{"compound": "zinc-blende SiGe", "space_group": "F-43m", "system": "interstitial B, an ordered alloy, charge -1, Cs symmetry, local vibrational mode: the 2nd highest of 5 found about its light atoms", "method": "PBEsol at r²SCAN's lattice", "remark": "the defect has a further local mode, which wasn't calculated; may depend on the cell's size and k-points", "harmonic wavenumber [cm-1]": 649}
{"compound": "the gas-phase ion-pair formation e⁻ + PhCOOH → Ph⁺ + HOCO⁻ + e⁻", "system": "parent molecule: benzoic acid", "method": "ωB97M-V//ωB97X-D3(BJ)", "remark": "not checked against measurements", "thermochemical threshold energy at 0 K [eV]": 11.23}
{"compound": "zinc-blende InP", "space_group": "F-43m", "system": "vacancy of P, in its lowest form at each charge", "method": "HSE06", "change in formation energy at a hydrostatic volume change of -1.5% (charge +1, Fermi level at the valence band top) [meV]": -59, "change in formation energy at a hydrostatic volume change of +1.5% (charge +1, Fermi level at the valence band top) [meV]": 39, "change in formation energy at -2% biaxial strain in the (001) plane in the most favourable orientation (charge +1, Fermi level at the valence band top) [meV]": -87, "change in formation energy at +2% biaxial strain in the (001) plane in the most favourable orientation (charge +1, Fermi level at the valence band top) [meV]": 120, "change in formation energy at -1% strain under uniaxial stress along [110] in the most favourable orientation (charge +1, Fermi level at the valence band top) [meV]": -22, "change in formation energy at +1% strain under uniaxial stress along [110] in the most favourable orientation (charge +1, Fermi level at the valence band top) [meV]": 19}
{"compound": "the aqueous cleavage of the Si-Si bond of SiH2(OH)-SiH2BH3⁻ (a cluster model of boron-doped silicon) by HF2⁻", "system": "3 further explicit waters, etchant at 1 mol/L, associative path", "method": "ωB97M-V/SMD//B3LYP-D4", "remark": "this method missed its lab check; continuum solvation is poor at so high a charge", "Gibbs energy barrier at 25 °C (largest rise from the reactants or any minimum reached first) [kJ/mol]": 133.1, "log10 of the Eyring rate per bond in s⁻¹ (25 °C, 1 mol/L of etchant)": -10.5, "log10 of the second-order Eyring rate constant per bond in L mol⁻¹ s⁻¹ (25 °C, dilute limit)": -10.5}
{"compound": "Si", "space_group": "Fd-3m", "system": "Sb on Si's site at the 30° Shockley partial, Burgers vector 1/6⟨112⟩, line along ⟨110⟩, glide plane (111), core structure: glide set, with its core atoms paired along the line, one defect per 15.4 Å of line", "method": "r2SCAN", "distance from Sb to its nearest atom (at the core, charge +1) [Å]": 2.59, "Löwdin charge of Sb (at the core, charge +1) [e]": 0.29, "distance of its best site from the core's centre (charge +1) [Å]": 1.9, "excess Voronoi volume of its best site in the clean core (charge +1) [%]": 8.2}
{"compound": "O-terminated TiN(111) (1 ML of O on the sites of the next N layer, with H on one third of the O atoms)", "system": "surface Ti atom (bonded to 3 O, and to 2 O of the adsorbate; 0.8 Å above the adsorbate-free surface's top heavy atom) beside reacted O3 (split into O (on Ti) and O2 (on Ti)), coverage 1.08 per nm²", "method": "PBEsol ΔSCF on r²SCAN+rVV10 geometries", "remark": "its lab check passed, but had no case like this; an idealized termination; its calibration, in a metal, may not carry over; other products may be lower", "core-level Ti 2p3/2 binding energy (from the Fermi level, calibrated to one measured line) [eV]": 455.88}
{"compound": "CuAu-I GaAlAs2", "system": "interstitial Ti atom, an ordered alloy", "method": "r2SCAN", "remark": "the spin is unsure; a lower state may be missing", "unpaired electrons (charge +2)": 2, "unpaired electrons (charge +1)": 3, "local moment on the Ti atom (charge +2, in its PAW sphere) [μB]": 1.43, "local moment on the Ti atom (charge +1, in its PAW sphere) [μB]": 1.79}
{"compound": "a 5-atom Mn cluster on bare cubic TaN(100), distorted", "system": "unreacted with the surface", "method": "PBEsol", "remark": "the same calculation in r2SCAN+rVV10 missed its lab check; a soft, vacancy-free slab, unlike the real crystal", "energy of the heaped or upright form less the flat-lying form [eV]": -0.65}